Simulation summary

| Formula | Symmetry | Functional | V/N [A^3/atom] |
|---|---|---|---|
| GaLiRb₂As₂ | Ibam, No. 72 | r2SCAN+rVV10 | 26.5 |
| Pt₂La₃Ca | Pmc2₁, No. 26 | DFT (r2SCAN) | 28.6 |
| CuMg₂P₂O₈ | P-1, No. 2 | r2SCAN+U | 11.0 |
| Ac₂O₅C | Cmcm, No. 63 | DFT (r2SCAN) | 15.9 |
| Al₃Co₄Ti | I4/mmm, No. 139 | DFT (r2SCAN) | 11.8 |
| Pd₂La₂GeAs | P-6m2, No. 187 | DFT (r2SCAN) | 22.8 |
| MgTeO₄ | Cmmm, No. 65 | DFT (r2SCAN) | 11.1 |
| Zr9TiIn2 | P4/mmm | DFT (r2SCAN) | 22.2 |
| TiMn₂Na₂Se₆ | C2/m, No. 12 | DFT (r2SCAN) | 23.1 |
| Ba2Ag(BO3)2 | C2/m | DFT (r2SCAN) | 14.3 |
| CuCo₃Hf₄ | Pmm2, No. 25 | DFT (r2SCAN) | 16.0 |
| Ga₄Ru₃Ni | Pmmm, No. 47 | DFT (r2SCAN) | 13.2 |